Computed values

* cubic Lu₄Se₃S [Pm3̄m, cubic]: PBEsol+D3(BJ) (remark: doubtful: it includes the strain energy of another functional's geometry) mixing energy relative to LuS and LuSe in the Fm3̄m structure 21.25 meV per atom